First-principles data

KLaSrF6 (P3) by r2SCAN (remark: doubtful) → mh* (harmonic average over directions) 2.241 m_e, arithmetic mean of the Voigt and Reuss shear moduli 31.89 GPa, Young's modulus (Voigt–Reuss–Hill average) 83.10 GPa, single-crystal elastic constant C11 109.5 GPa, single-crystal elastic constant C12 52.38 GPa
K2CaMgAs2 (P-4m2) by HISS (remark: doubtful) → mh* (harmonic average over directions) 1.575 m_e
ordered In0.25Al0.75As (Pm) by PBEsol → mh* (harmonic average over directions) 0.215 m_e, arithmetic mean of the Voigt and Reuss shear moduli 34.54 GPa, Young's modulus (Voigt–Reuss–Hill average) 88.56 GPa, νH 0.282, Vickers hardness (empirical model) 5.215 GPa
Ca2CdZnO4 (I-42m) by LDA → mh* (harmonic average over directions) 2.273 m_e
Ba2AlNbO6 (Fm-3m) by SOGGA (remark: doubtful) → mh* (harmonic average over directions) 1.185 m_e
ZrIrBi (F-43m) by MN15-L → mh* (harmonic average over directions) 0.240 m_e
MgTa2O6 (C2/m) by HISS+SOC (remark: doubtful) → mh* (harmonic average over directions) 2.151 m_e
InAlWO6 (P-31c) by r2SCAN+D3(BJ)-ATM → mh* (harmonic average over directions) 1.754 m_e
MgGa2SnN4 (Pmm2) by r2SCAN (remark: doubtful) → mh* (harmonic average over directions) 1.212 m_e
Na2HPS4 (Cm) by optPBE-vdW → mh* (harmonic average over directions) 1.487 m_e, Γ-point frequency of the computational cell's topmost phonon branch 2416 1/cm
Ca2BiIO6 (R3) by PBEsol → mh* (harmonic average over directions) 0.320 m_e, arithmetic mean of the Voigt and Reuss shear moduli 31.03 GPa, Young's modulus (Voigt–Reuss–Hill average) 82.06 GPa, single-crystal elastic constant C11 144.8 GPa, single-crystal elastic constant C12 70.72 GPa
Sr2LaTaSe6 (R-3) by optB86b-vdW → mh* (harmonic average over directions) 0.352 m_e
Ca2Zn3Se3TeS (Cm) by r2SCAN → mh* (harmonic average over directions) 0.458 m_e
AlVO4 (Cmcm) by TASK → mh* (harmonic average over directions) 2.021 m_e
Li2BaTe2 (P-3m1) by r2SCAN → mh* (harmonic average over directions) 0.484 m_e
Sr2CN2BrI (Cm) by PBEsol → mh* (harmonic average over directions) 1.114 m_e, arithmetic mean of the Voigt and Reuss shear moduli 12.03 GPa, Young's modulus (Voigt–Reuss–Hill average) 31.57 GPa, νH 0.312, aggregate compressional wave velocity VP 3.293 km s⁻¹